| formula | case | method | remark | result |
|---|---|---|---|---|
| m-hafnium oxide | Au_Hf, N↑ − N↓ equivalent to 0 μB at q = -3 and 1 μB at q = -4 | DFT-r2SCAN | it has rearranged away from the named sites; one charge is never the lowest (negative U); the host also self-traps holes; such values missed their lab check | emission width at 0 K (hole capture at charge -4) 0.48 eV |
| 4H-silicon carbide | Au_Si, h configuration on the Si sublattice, M(q = 0) = 3 μ_B, M(q = -1) = 2 μ_B | DD-r2SCAN | such values missed their lab check | emission width at 0 K (electron capture at charge 0) 0.31 eV; emission width at 0 K (hole capture at charge -1) 0.31 eV |